Within TASK, Cd substituting for Na (CdNa) (site 1 of 2) in Na2AcYSe4 (space group #10) (substituted fraction x = 1/8) is found to have a computed maximum gap around the Fermi energy of 3.136 eV and a computed highest occupied to lowest unoccupied eigenvalue gap of 0.000 eV.

Within HSE06 hybrid DFT, PtAg2Cu4 (space group R3m) (remark: doubtful: it includes the strain energy of another functional's geometry) is found to have an enthalpy of formation of 0.0 eV/atom.